DFT results

According to hybrid DFT (HSE06), monoclinic CsRb3Cd2Pb2 (space group Pm, monoclinic) has a mean distance from Cs to its 15 nearest neighbours of 4.291 Å and a mean distance from Rb to its 15 nearest neighbours of 4.291 Å.